DFT results

According to PET-MAD-S 1.6 (machine-learned potential), URuB$_4$(010) surface (space group #65) (14.0 Å film) has a surface energy of 2.9 J/m2.
At the PET-OMat-S (machine-learned potential) level, IrNi$_5$Zn$_6$(010) surface (space group #65) (18.3 Å film) shows a surface energy of 1.5 J/m2.
According to HISS, SrGeOSe$_2$(100) surface (space group #19) (9.3 Å film) (remark: doubtful: it includes the strain energy of another functional's geometry) has a surface energy of 0.6 J/m2.
At the DFT-HSE06 level, MgHf$_2$S$_4$(110) surface (space group #12) (10.2 Å film) (remark: doubtful: it includes the strain energy of another functional's geometry) shows a surface energy of 0.7 J/m2.
At the GAM level, AuSnInSe$_3$(010) surface (space group #63) (13.9 Å film) (remark: doubtful: it includes the strain energy of another functional's geometry) shows a surface energy of 0.1 J/m2.
According to DFT (LDA), RuAl$_2$(001) surface (space group #139) (16.8 Å film) (remark: doubtful: it includes the strain energy of another functional's geometry) has a surface energy of 1.8 J/m2.
At the EAM (force field) level, WPt$_8$(001) surface (space group #139) (7.8 Å film) shows a surface energy of 2.2 J/m2.
At the HSE12s level, the (001) surface of Ti2NbAl9 (space group Immm) (17.2 Å film) (remark: doubtful: it includes the strain energy of another functional's geometry) shows a surface energy of 2.0 J/m2.
According to DFT-r2SCAN, YRu$_4$P$_2$(001) surface (space group #136) (3.7 Å film) has a surface energy of 2.2 J/m2.
According to TM, TiV$_5$(100) surface (space group #65) (4.3 Å film) (remark: doubtful: it includes the strain energy of another functional's geometry) has a surface energy of 2.7 J/m2.
At the DFT-HSE06 level, Pt$_7$Cu$_5$(010) surface (space group #12) (8.1 Å film) (remark: doubtful: it includes the strain energy of another functional's geometry) shows a surface energy of 2.0 J/m2.
At the PET-OMat-S (machine-learned potential) level, Ca$_4$PtAu(101) surface (space group #123) (4.0 Å film) shows a surface energy of 0.4 J/m2.
At the vdW-DF2 level, Fe$_5$Al$_4$Si(110) surface (space group #123) (4.0 Å film) (remark: doubtful: it includes the strain energy of another functional's geometry) shows a surface energy of 1.4 J/m2.
According to r2SCAN+D3(BJ)-ATM, the (010) surface of NaBi2NbO6 (space group P21/c) (6.0 Å film) has a surface energy of 0.7 J/m2.
At the DFT-PBEsol level, the (10-10) surface of AuNiBi2 (space group P-3m1) (11.3 Å film) shows a surface energy of 0.6 J/m2.
According to DFT-PBEsol, Fe$_5$O$_8$(110) surface (space group #12) (9.5 Å film) has a surface energy of 1.1 J/m2.
According to optB86b-vdW, Zr$_3$CoBi(100) surface (space group #11) (13.5 Å film) (remark: doubtful: it includes the strain energy of another functional's geometry) has a surface energy of 1.3 J/m2.
According to mBEEF, the (010) surface of Ge3SiC4 (space group Cm) (13.0 Å film) (remark: doubtful: it includes the strain energy of another functional's geometry) has a surface energy of 0.9 J/m2.
According to DFT-r2SCAN, Rb$_2$ZnGe(010) surface (space group #63) (15.7 Å film) has a surface energy of 0.5 J/m2.
According to DFT (LDA), ZrPt$_4$Pd(010) surface (space group #63) (5.9 Å film) (remark: doubtful: it includes the strain energy of another functional's geometry) has a surface energy of 2.8 J/m2.
According to DFT-HSE06, Sn$_6$SSe$_5$(010) surface (space group #12) (6.3 Å film) (remark: doubtful: it includes the strain energy of another functional's geometry) has a surface energy of 0.5 J/m2.
According to DFT-r2SCAN, Zr$_6$C$_3$N$_2$(110) surface (space group #12) (14.1 Å film) has a surface energy of 2.6 J/m2.
At the DFT (LDA) level, Y$_2$Au(010) surface (space group #62) (14.7 Å film) (remark: doubtful: it includes the strain energy of another functional's geometry) shows a surface energy of 1.4 J/m2.
According to DFT (LDA), CuZnAs(110) surface (space group #216) (6.1 Å film) (remark: doubtful: it includes the strain energy of another functional's geometry) has a surface energy of 1.0 J/m2.